Computed values

* C₁₁H₁₆N₂O₄S (space group P2₁, #4): r2SCAN+rVV10 nearest-neighbour bond length d(H–N) 1.02 angstrom, nearest-neighbour bond length d(C–H) 1.09 angstrom, nearest-neighbour bond length d(C–O) 1.22 angstrom, nearest-neighbour bond length d(C–N) 1.32 angstrom, nearest-neighbour bond length d(C–S) 1.80 angstrom
* Cd2 Cl7 Cs1 Li2 (space group I4/mmm, #139): r2SCAN+rVV10 energy offset between the first and second valence bands 0.00 eV
* SrRu2SiP (space group I4mm): r²SCAN V/N 18.0 Å^3/atom
* K1 Mn1 O6 Ru1 (space group P312, #149): r²SCAN energy offset ΔE to the next same-spin valence band 0.04 eV
* Ge3 Ru1 Sr1 (space group P6₃/mmc, #194): r²SCAN reflectivity at 450 nm 57 %, reflectivity at 550 nm 51 %, reflectivity at 633 nm 52 %, reflectivity at 650 nm 50 %
* Mn1 O8 Se2 Zn1 (space group I4̄m2, #119): r2SCAN+U average Zn Bader charge 1.52 e, average Mn Bader charge 1.66 e, average Se Bader charge 2.96 e, average O Bader charge -1.14 e
* Hf2TiIr3 (space group Immm): r²SCAN ε2^inter(0.5 eV) 29, ε2^inter(0.75 eV) 37, ε2^inter(1 eV) 29, ε2^inter(1.25 eV) 27, ε2^inter(1.5 eV) 23, ε2^inter(2 eV) 21
* Sr2Pd12P7 (space group P-3): r²SCAN ρλ figure of merit along the worst transport axis 27.4 ×10⁻¹⁶ Ω m²
* Ag1 Hf1 Ni4 (space group F4̄3m, #216): r²SCAN L* value 82, a* value 3, CIE b* 12, C* (CIELAB color) 12
* B1 Ca1 F5 (space group C2/c, #15): r²SCAN (remark: elastically unstable) elastic tensor component C44 -0.7 GPa, elastic tensor component C55 35.4 GPa, elastic tensor component C66 4.7 GPa, elastic tensor component C15 -23.0 GPa, elastic tensor component C25 -0.1 GPa, elastic tensor component C35 9.7 GPa
* As1 P1 Sb2 Sc4 (space group P2/m, #10): r²SCAN formation energy per atom -1.35 eV per atom
* As1 C2 Sc4 Sn1 (space group P6̄m2, #187): r²SCAN Sc 3d PDOS at EF (states/eV/Sc atom) 0.18, Sn 5s PDOS at EF (states/eV/Sn atom) 0.031, Sn 5p PDOS at EF (states/eV/Sn atom) 0.27, C 2p PDOS at EF (states/eV/C atom) 0.024, As 4s PDOS at EF (states/eV/As atom) 0.006, As 4p PDOS at EF (states/eV/As atom) 0.44